At the r2SCAN meta-GGA level, a (110)-oriented filled Re3B-type V₃PN surface (11.7 Å film) shows a surface formation energy of 2.2 J/m². According to r2SCAN meta-GGA, monoclinic Li₃Nb₂VCo₃Al₃ (Cc, monoclinic) (remark: doubtful: the gap is so narrow that the bands may be inverted) has a mh* (harmonic average over directions) of 0.819 m₀. According to DFT (PBEsol), BeCdSSe (P3m1) has a formation energy of -0.6 eV/atom. At the SCAN level, orthorhombic HfZr₂TiO₈ (C222, orthorhombic) (remark: doubtful: it includes the strain energy of another functional's geometry) shows a formation energy of -3.7 eV/atom. At the HSE06 hybrid DFT level, orthorhombic Cu₂NiO₃ (Pmmn, orthorhombic) (remark: not the ground state) shows a largest local magnetic moment (spin contribution) of 1.742 μ_B. According to HISS, a (110)-oriented monoclinic Ti₂Ru₅Al₃ surface (P2/m, monoclinic) (8.3 Å film) (remark: doubtful: it includes the strain energy of another functional's geometry) has a surface formation energy of 3.1 J/m². At the HSEsol level, the (010) surface of Be2HgZnS4 (Cm) (5.5 Å film) shows an ionization potential of 6.6 eV. At the rev-vdW-DF2 level, BeSe17 (P1) shows a b lattice parameter of 7.092 Å and a lattice parameter c of 10.07 Å. At the HSE06 hybrid DFT level, the (010) surface of Hf2N2O (P21/m) (3.4 Å film) shows an ionization potential of 5.5 eV. According to rMS-RPBEl, a (0001)-oriented rhombohedral Ni₃Au₂In₂ surface (R-3m, rhombohedral) (13.3 Å film) has an electronic DOS in a window of about ±0.2 eV centered on the Fermi energy of 0.539 states/eV per atom. At the DFT (PBEsol) level, a (11-20)-oriented hexagonal ZrIrAs surface (P-6m2, hexagonal) (10.8 Å film) shows an electronic DOS in a window of about ±0.2 eV centered on the Fermi energy of 0.476 states/eV per atom. According to PET-OMat-S+D3(BJ) (machine-learned potential), monoclinic Na₂ScSbSe₃S (Pm, monoclinic) has a formation energy of -1.2 eV/atom. According to r2SCAN+rVV10, Pt substituting for Pd in Nb2MnPd (P4/mmm) (1 in 8) has an electronic DOS in a window of about ±0.4 eV centered on the Fermi energy of 0.701 states/eV per atom. According to DFT (PBEsol), a (101)-oriented tetragonal LaZnPO surface (P4/nmm, tetragonal) (7.3 Å film) has a CBM depth below vacuum of 1.8 eV. According to DFT (PBEsol), substitutional titanium on the tungsten site in monoclinic CrWN₂ (Cm, monoclinic) (1 in 8) has an electronic DOS in a window of about ±0.4 eV centered on the Fermi energy of 0.421 states/eV per atom, a total spin magnetic moment of the cell of 0.003 μ_B and a largest local magnetic moment (spin contribution) of 2.055 μ_B. At the PET-OMAD-S (machine-learned potential) level, a (11-20)-oriented rhombohedral KLi₂AsBr₆ surface (R-3, rhombohedral) (6.7 Å film) shows a surface formation energy of 0.1 J/m².